DFT results

tetragonal Y2Pt4Al3Ge (P-4m2), neutral missing Y atom (v(Y)), 30-atom cell, chemical potentials of the pure elements; HSE06 (remark: doubtful: it includes the strain energy of another functional's geometry); formation energy E_f: 4.4 eV
orthorhombic AgRhGeS4 (Imma), neutral missing Rh atom (v(Rh)), 28-atom cell, chemical potentials of the pure elements; HSE06 (remark: doubtful: it includes the strain energy of another functional's geometry); formation energy E_f: 5.9 eV
hexagonal Ti10Al3Sb3 (P-62m), neutral Ar interstitial (Ar(i)), 32-atom cell, chemical potentials of the pure elements; PET-OMAD-S (machine-learned potential); formation energy E_f: 2.7 eV
tetragonal Sr2NbO4 (I4/mmm), neutral missing Nb atom (v(Nb)), 35-atom cell, chemical potentials of the pure elements; PBEsol; formation energy E_f: 1.2 eV
Al2B4PAs5 (Cm), neutral As vacancy (site 4 of 5), 36-atom cell, from the pure elements; WC (remark: doubtful: it includes the strain energy of another functional's geometry); formation energy E_f: 2.4 eV
tetragonal HfCuAl2 (P4/mmm), neutral missing Hf atom (v(Hf)), 32-atom cell, chemical potentials of the pure elements; PBEsol; formation energy E_f: 2.5 eV
orthorhombic Fe3Co2PtNi6 (Pmm2), neutral Fe-on-Pt antisite defect (Fe(Pt)), 48-atom cell, chemical potentials of the pure elements; PBEsol; formation energy E_f: 0.5 eV
InGa7P5As3 (Cm), neutral In-on-As antisite (site 2 of 3), 32-atom cell, from the pure elements; LDA (remark: doubtful: it includes the strain energy of another functional's geometry); formation energy E_f: 2.0 eV
tetragonal YBiO2F2 (P-4m2), neutral missing Bi atom (v(Bi)), 24-atom cell, chemical potentials of the pure elements; r²SCAN; formation energy E_f: 4.2 eV
orthorhombic Ti6WIr5 (Cmmm), neutral missing Ir atom (v(Ir)) (site 1 of 3), 36-atom cell, chemical potentials of the pure elements; r²SCAN+SOC (remark: doubtful: it includes the strain energy of another functional's geometry); formation energy E_f: 2.1 eV
trigonal SrMg5Bi4 (P-3m1), neutral Mg-on-Sr antisite defect (Mg(Sr)), 40-atom cell, chemical potentials of the pure elements; LDA (remark: doubtful: it includes the strain energy of another functional's geometry); formation energy E_f: 2.4 eV
antiperovskite Co3PdN, neutral H interstitial (H(i)), 35-atom cell, chemical potentials of the pure elements; PET-OMat-S (machine-learned potential); formation energy E_f: 0.3 eV
trigonal LiCaGaF6 (P312), neutral missing F atom (v(F)), 27-atom cell, chemical potentials of the pure elements; HSE06; formation energy E_f: 6.0 eV
cubic Pd2AgZn (Fm-3m), neutral Pd-on-Ag antisite defect (Pd(Ag)), 32-atom cell, chemical potentials of the pure elements; vdW-DF2; formation energy E_f: -0.2 eV
rhombohedral RbTlS (R3m), neutral H interstitial (H(i)), 36-atom cell, chemical potentials of the pure elements; HSE06; formation energy E_f: 1.3 eV
Y2Pt4Ge3Si (P-4m2), neutral Ge interstitial, 30-atom cell, from the pure elements; r²SCAN+D3(BJ)-ATM (remark: doubtful: it includes the strain energy of another functional's geometry); formation energy E_f: 2.3 eV